- amorphous In-Ga-O with In:Ga = 2:1, O atom (bonded to 3 In; 3.23 Å from the defect) at interstitial H (charge +1; as a hydroxyl; nearest metals In at 2.5 Å, In at 2.6 Å, In at 2.8 Å, Ga at 2.8 Å and In at 3.1 Å): DFT-r2SCAN (remark: not checked against measurements; a learned potential made the glass; without the cell's charged background, about 0.2 eV higher per unit of positive charge; with the core hole its sign may differ) initial-state chemical shift of the O 1s binding energy from its mean in the defect-free film -0.28 eV, O 1s binding energy shift in the initial-state approximation, relative to the same atom without the defect 0.08 eV
- amorphous In-Ga-Zn-O (In:Ga:Zn = 1:2:1), O atom (bonded to 1 In, 1 Ga and 1 Zn; 3.92 Å from the defect) at an O vacancy holding two H (charge 0; as two H on metals; the missing O was bonded to 2 In, 1 Ga and 1 Zn; nearest metals Zn at 2.1 Å, In at 2.2 Å, Ga at 2.3 Å, In at 2.4 Å and In at 3.3 Å): DFT-r2SCAN (remark: not checked against measurements; a learned potential made the glass; with the core hole its sign may differ) initial-state chemical shift of the O 1s binding energy from its mean in the defect-free film -0.44 eV, O 1s binding energy shift in the initial-state approximation, relative to the same atom without the defect 0.11 eV
- hafnon (HfSiO₄), Si vacancy, charge +2, spin 2, about Cs symmetry, nucleus: O with 1 O at 1.32 Å and 2 Hf at 2.27 to 2.81 Å, 5.44 Å from the atom with the most spin: DFT-HSE06 (remark: a lower, rearranged state exists; the state is in doubt) oxygen-17 hyperfine interaction tensor eigenvalue closest to zero 2.18 MHz, ¹⁷O principal hyperfine coupling constant (middle by magnitude) 7.56 MHz, ¹⁷O HFC principal value A_ii (greatest in magnitude) -54.1 MHz, core correction A_1c to the ¹⁷O Fermi-contact hyperfine coupling 17.8 MHz
- amorphous In-Ga-Zn-O (In:Ga:Zn = 2:1:3), O atom (bonded to 2 In, 1 Ga and 1 Zn at 1.84 to 2.20 Å), quenched structure 3, no defects: LAK on r²SCAN geometries (remark: such values missed their lab check; a learned potential made the glass) electric quadrupole coupling constant C_Q of the O-17 nucleus -1.61 MHz
- oxidation of the Si–Si bond in the silicon cluster model Si(OH)₃–SiH₂F by aqueous peracetic acid, extra explicit H2O: 3, etchant: 1 mol/L, reaction type: multistep oxidation: LC-ωPBE-D3(BJ)/SMD//B3LYP-D4 (remark: this method missed its lab check; in ωB97M-V/SMD it lies below a neighboring minimum, so is no barrier from that side) Gibbs energy of activation for TS1 measured from the separated reactants (Si-O formation and H transfer, 25 °C) 26.4 kJ/mol
- C [Fd3̄m], substitutional Sb, charge 0, spin 1/2, about C3v symmetry, nucleus: C with 4 C at 1.54 to 1.55 Å, 6.13 Å from the atom with the most spin: DFT-HSE06 (remark: the cell is far too small for this state) smallest-magnitude principal component of the carbon-13 HFC tensor 36.0 MHz, intermediate-magnitude principal value of the ¹³C hyperfine tensor 36.0 MHz, largest-magnitude principal component of the carbon-13 HFC tensor 36.1 MHz, core-polarization correction to the ¹³C Fermi-contact hyperfine coupling 0.91 MHz
- orthorhombic Sb₂Se₃, Cd on the Sb site, Wyckoff position 4c, coordinated by 6 Se at an average distance of 2.95 Å: DD-RSH-CAM nearest-neighbour Cd–Se distance, charge state +1 2.68 Å, Cd displacement from the ideal lattice site, charge state +1 0.80 Å, nearest-neighbour Cd–Se distance, charge state -1 2.68 Å, Cd displacement from the ideal lattice site, charge state -1 0.61 Å
- hydroxylated m-ZrO₂ (1̄11) facet with 4.5 bridging OH groups per nm², ordered monolayer of the aminosilane C10H17NSi (O-H* + R-SiMe2(NMe2) → O-SiMe2R* + HNMe2, R = phenyl), coverage 2.25 molecules nm⁻², 1 per surface cell: r²SCAN+rVV10 on rev-vdW-DF2 geometries (remark: not checked against measurements) average reaction energy per adsorbate (uncoated surface and gas as reference, negative = favourable) -1.34 eV